* Cr<sub>3</sub>Fe<sub>2</sub>Co<sub>2</sub> (No. 8): GGA-PBEsol energy of formation 0.1 eV per atom
* In<sub>3</sub>GaN<sub>2</sub>As<sub>2</sub> (No. 8): r²SCAN lattice constant a 12.40 Å, lattice constant b 3.850 Å, lattice constant c 6.749 Å, density 6.181 g/cm³, mean distance to the nearest neighbour 2.202 Å, β of the conventional cell 99.14 °
* MgY<sub>2</sub>O<sub>4</sub> (No. 64): vdW-DF2 energy of formation -3.7 eV per atom
* Ni<sub>7</sub>Ge (No. 187), (0001) biaxial strain, ε = +3.6%: r²SCAN net moment 0.5 μB per atom